Sr2Ni2In3Sn3 (C2, #5)
functional: AM05
mean density of states in a window of roughly ±0.4 eV centred on EF: 0.438 states/eV per atom

B3As2Sb (P3m1, #156)
functional: GGA-PBEsol
lattice constant a: 3.491 Å
lattice constant c: 8.563 Å
mass density: 5.585 g/cm^3
avg. NN distance rNN: 2.091 Å

RbScTe2 (P6_3/mmc, #194), (0001) biaxial strain, ε∥ = +1.6%, ε⊥ = 0
functional: r²SCAN
remark: without LO-TO splitting
highest Γ-point phonon frequency: 235 cm^-1

In2AlGa3As4Sb2 (Cm, #8)
functional: GGA-PBEsol
mean atomic volume: 26.6 Å³/atom